Simulation summary

PBEsol predicts that O3 Rb1 Ta1 in Cmmm has a Voigt–Reuss–Hill shear modulus of 72.91 GPa, a Hill-averaged Young's modulus of 187.4 GPa, a VRH Poisson's ratio of 0.285, an isotropic aggregate V_P of 5.658 km s⁻¹ and a speed of sound (shear waves, polycrystal) of 3.102 km s⁻¹. PET-OMat-S (machine-learned potential) gives Ta3 W5 in Im-3m a Voigt–Reuss–Hill shear modulus of 85.22 GPa, a Hill-averaged Young's modulus of 229.8 GPa, an elastic modulus C11 of 377.5 GPa, an elastic modulus C12 of 190.5 GPa, an elastic modulus C44 of 80.12 GPa and a VRH Poisson's ratio of 0.348.